- a-InGaZnO (In:Ga:Zn = 2:1:3), O atom (bonded to 3 In and 2 Zn at 2.09 to 2.38 Å), undefected host, quenched structure no. 6: HSE06 on r²SCAN geometries (remark: such values missed their lab check; a learned potential made the glass) C_Q (e²qQ/h) of ¹⁷O -2.51 MHz
- shorted KNbO3-based FeCAP (P4mm phase, (001) orientation) with Fe(001) electrodes, 17 cation planes terminated by NbO2, bcc Fe strained to the film's in-plane lattice, abrupt single-domain, planes counted from the interface the polarization points away from: r²SCAN+rVV10 (remark: not checked against measurements) out-of-plane polar cation–anion displacement in cation layer 7 0.09 Å, out-of-plane polar cation–anion displacement in cation layer 8 0.05 Å, out-of-plane polar cation–anion displacement in cation layer 9 0.09 Å, out-of-plane polar cation–anion displacement in cation layer 10 0.05 Å, out-of-plane polar cation–anion displacement in cation layer 11 0.09 Å, out-of-plane polar cation–anion displacement in cation layer 12 0.05 Å
- gaseous BMe3(NMe3), name: trimethyl(trimethylamine)boron: G0W0@ωB97X-D3(BJ)//ωB97X-D3(BJ) ionisation energy of occupied level 7, counted from the highest, degenerate levels grouped 14.4 eV, ionisation energy of occupied level 8, counted from the highest, degenerate levels grouped 15.1 eV, ionisation energy of occupied level 9, counted from the highest, degenerate levels grouped 16.8 eV, ionisation energy of occupied level 10, counted from the highest, degenerate levels grouped 17.6 eV
- the Σ3 (55-7)/(-1-13)[1-10] asymmetric tilt grain boundary in fcc Ag: LAK + Landauer transport (remark: the same calculation in r2SCAN missed its lab check; may depend on the cell's size) AR 0.0954 fΩ m², mean electron reflection probability for incidence from the (55-7) grain 7.48 %, mean electron reflection probability for incidence from the (-1-13) grain 7.84 %, G/A (Landauer) 0.8030 ×10¹⁵ S/m²
- rutile TiO2 (P42/mnm), Ti-site Ir, spin-polarized, total moment 1 μB at charge state 0 and 0 μB at charge state -1: r²SCAN + one-dimensional multiphonon theory with HSE06 coupling (remark: depends on the cell's size; the host also self-traps holes; other routes probably dominate; such values missed their lab check badly, and real capture can be far faster) direct multiphonon-emission cross section for valence-band hole capture at room temperature, q = -1 1.2e-17 cm²
- ruthenium-containing Σ = 7 (321)[-111] symmetrical tilt boundary in face-centred cubic Ir, sitting substitutionally on Ir positions, solute excess counted as 3.62 solute atoms per nm²: r2SCAN (remark: the solute's site lies off the boundary plane) shortest Ru-Ir contact 2.59 Å, QTAIM (Bader) atomic charge of the Ru solute 0.38 e, extra boundary-normal displacement of the grains compared with the clean boundary (positive = expansion) -0.02 Å
- amorphous indium gallium oxide with an atomic In:Ga ratio of 3:1, Ga atom (bonded to 5 O; 3.04 Å from the defect) at an O vacancy with one H 2.6 Å away (charge -1; as H on metal; the missing O was bonded to 3 In; the metals nearest to the vacant site are In at 1.6 Å, In at 2.2 Å, In at 2.5 Å, In at 2.8 Å and Ga at 3.0 Å): r2SCAN (remark: not checked against measurements; a learned potential made the glass; it may ionize in a larger cell; metals trap two of the electrons, and in HSE06 such forms are almost never as stable as charge +1; without the cell's charged background, about 0.2 eV higher per unit of positive charge; with the core hole its sign may differ) initial-state Ga 1s core-level binding energy shift relative to the Ga average in the defect-free film 0.05 eV, initial-state Ga 1s core-level binding energy shift relative to the same atom in the defect-free structure -0.03 eV
- SiH3CH3* → CH3* + SiH3* on the Mo/Si-terminated tetragonal MoSi2(110) surface: RPBE//rev-vdW-DF2 (remark: not checked against measurements) ΔE_rxn (species adsorbed separately) 0.59 eV
- amorphous indium gallium oxide with an atomic In:Ga ratio of 1:5, O atom (bonded to 2 In and 1 Ga at 1.84 to 2.06 Å), undefected host, quenched structure no. 4: r2SCAN (remark: such values missed their lab check; a learned potential made the glass) C_Q (e²qQ/h) of ¹⁷O 5.06 MHz, quadrupolar asymmetry parameter ηQ 0.28
- a-InGaZnO (In:Ga:Zn = 5:1:6), O atom (bonded to 3 In and 1 Zn; 3.23 Å from the defect) at an O vacancy holding one H (charge -1; as H on metal; the missing O was bonded to 4 Zn; nearest metals Zn at 1.8 Å, Zn at 1.9 Å, Zn at 2.1 Å, Zn at 2.1 Å and Ga at 3.5 Å): LAK on r²SCAN geometries (remark: such values missed their lab check; a learned potential made the glass; it may ionize in a larger cell; metals trap two of the electrons, and in HSE06 such forms are almost never as stable as charge +1; the sign means little, as η is near 1) C_Q (e²qQ/h) of ¹⁷O 1.43 MHz
- Al(CH3)3* dissociation to Al(CH3)2* and CH3* on the Al-terminated RuAl(100) surface at a precoverage of 14.9 F nm⁻², 1.07 nm² surface supercell: optB88-vdW//rev-vdW-DF2 (remark: the same calculation in rev-vdW-DF2 missed its lab check on clean surfaces' barriers; the surface itself rearranges; it binds differently on the clean surface) ETS(covered) − ETS(clean), both relative to the gas phase 0.10 eV
- tetragonal Nb4N3 (I4/mmm), Nb-site Y, lowest-energy inequivalent site, rich limits bounded by the elemental phases or spontaneous vacancy formation, competing compounds not considered: optB86b-vdW on r²SCAN geometries (remark: not checked against measurements) dissolution energy of Y from bulk Y (Nb-rich) -0.48 eV, dissolution energy of Y from bulk Y (N-rich) -2.49 eV